Computed values

Within DFT-HSE06, orthorhombic ordered Mg$_{0.5}$Zn$_{0.5}$S (Pna2$_{1}$, No. 33) is found to have a theoretical minimum direct band gap of 4.03 eV.
Within r²SCAN+rVV10, CdF$_{2}$(111) on an AgGaS$_{2}$(110) substrate is found to have an ideal work of separation (W$_{sep}$) of 0.533 J/m^2, a shortest interatomic distance across the interface of 1.84 Å and a dipole-induced potential shift at the interface of -0.312 eV.
Within r²SCAN+rVV10, Ni$_{3}$Sn$_{4}$(20$\bar{1}$) on a Fe$_{3}$Si(111) substrate is found to have an ideal work of separation (W$_{sep}$) of 3.25 J/m^2, a shortest interatomic distance across the interface of 2.28 Å and an interfacial contact potential of 0.577 eV.
Within DFT-r2SCAN, cubic Ba$_{6}$ZrS$_{8}$ (Fm$\bar{3}$m, No. 225) is found to have an atomic volume of 33.2 A^3/atom.
NaRhO$_{2}$(10$\bar{1}$4)/Mg$_{2}$SiO$_{4}$(100) was studied in r²SCAN+rVV10 with HSE06 band edges, where its valence-band offset (film minus the substrate) equals 2.36 eV and its conduction-band offset (film minus the substrate) equals -1.18 eV.
Within r²SCAN with HSE06 band edges, the interface between LaSi$_{2}$ and CdZnTe$_{2}$(001) (remark: this method failed a lab check: a barrier's change between two contacts on one III–V crystal; this method failed a lab check: a barrier's change between two nitrides or other such compounds on Si or Ge) is found to have a Φ$_{Bn}$ of 0.363 eV and a Φ$_{Bp}$ of 1.11 eV.
Within r²SCAN+rVV10, P-3m1 TiTe2(0001) on P-3m1 MgAl2C2(0001) (remark: this method failed a lab check: work of separation) is found to have an ideal work of separation (W$_{sep}$) of 0.517 J/m^2.
SrTiO$_{3}$(100)/BaSrTi$_{2}$O$_{6}$(110) [perovskite (100)] was studied in r²SCAN+rVV10 with HSE06 band edges, where its valence-band offset (film minus the substrate) equals -0.0240 eV and its conduction-band offset (film minus the substrate) equals 0.00625 eV.
Within r²SCAN+rVV10, HoTe(100) on a Zn$_{2}$SnO$_{4}$(001) [spinel (100)] substrate is found to have a shortest interatomic distance across the interface of 2.23 Å and a dipole-induced potential shift at the interface of -0.425 eV.
Within r²SCAN with hybrid band edges, amorphous Sm0.9Nb0.1O1.6 on 4H-SiC (remark: a learned potential made the glass; this method failed a lab check: barrier for electrons; 4f levels left out) is found to have an electron injection barrier of -0.167 eV.
Ti$_{3}$Se$_{4}$(10$\bar{1}$0) on a HfRu(100) substrate was studied in r²SCAN+rVV10, where its ideal work of separation (W$_{sep}$) equals 2.45 J/m^2, its shortest interatomic distance across the interface equals 2.43 Å and its interfacial contact potential equals -0.233 eV.
amorphous Hf0.8Ti0.2O2 on 4H-SiC was studied in DFT-r2SCAN (remark: a learned potential made the glass), where its density of the insulating layer equals 7.80 g/cc and its gate dielectric optical permittivity ε$_{opt}$ equals 4.19.
Fm-3m K2Pt(111) on P-4m2 CdZnTe2(100) [zincblende (110)], fit 2 was studied in r²SCAN+rVV10, where its ideal work of separation (W$_{sep}$) equals 0.349 J/m^2, its shortest interatomic distance across the interface equals 2.64 Å and its dipole-induced potential shift at the interface equals -1.65 eV.
Within DFT-r2SCAN, Ho on BP(110) is found to have an interface energy per unit area of -1.99 J/m^2.
a Co(0001)/BaO(110) stack was studied in r²SCAN+rVV10 with HSE06 band edges, where its Φ$_{Bn}$ equals 0.242 eV.
V(100) on a ZnTe(100) substrate, coincidence cell 2 was studied in r²SCAN+rVV10 (remark: this method failed a lab check: work of separation), where its ideal work of separation (W$_{sep}$) equals 2.19 J/m^2.
Within r²SCAN+rVV10 with HSE06 band edges, Fm-3m TiN(100) on Fd-3m ZnAl2O4(100) (remark: this method failed a lab check: a barrier's change between two metals on one substrate) is found to have a Φ$_{Bn}$ of 2.08 eV and a Φ$_{Bp}$ of 3.96 eV.
Co$_{2}$Si(001) on a PbSe(110) substrate, coincidence cell 2 was studied in r²SCAN+rVV10 (remark: this method failed a lab check: work of separation), where its ideal work of separation (W$_{sep}$) equals 1.87 J/m^2.
Within r²SCAN+rVV10, Pnnm RuP2(101) on Fm-3m PbSe(100) is found to have an ideal work of separation (W$_{sep}$) of 1.06 J/m^2, a shortest interatomic distance across the interface of 2.50 Å and a dipole-induced potential shift at the interface of 1.14 eV.
Within r²SCAN+rVV10 with HSE06 band edges, CsPbF$_{3}$(110)/CuInS$_{2}$(101) is found to have a valence-band offset (film minus the substrate) of -0.251 eV and a conduction-band offset (film minus the substrate) of 1.32 eV.
Within DFT-r2SCAN, the a-SiO$_{2}$–Hf$_{3}$Nb interface (remark: a learned potential made the glass) is found to have an EWF of 3.74 eV, a work function of the separated electrode of 3.52 eV and an unrelaxed work of separation of 2.90 J/m^2.
Within r²SCAN+rVV10 with HSE06 band edges, TiO$_{2}$(110) [P4$_{2}$/mnm]/Li$_{3}$Sb(110) is found to have a valence-band offset (film minus the substrate) of -3.09 eV and a conduction-band offset (film minus the substrate) of -0.740 eV.
a vertical phosphorene/ZrSeS heterostructure of monolayers was studied in r²SCAN+rVV10 with HSE06 band edges, where its conduction-band offset (top layer minus the bottom layer) equals 0.950 eV.
Within r²SCAN+rVV10, MgO$_{2}$H$_{2}$(0001) on a Cu$_{2}$O(111) substrate is found to have an ideal work of separation (W$_{sep}$) of 0.700 J/m^2, a shortest interatomic distance across the interface of 1.80 Å and a dipole-induced potential shift at the interface of -3.29 eV.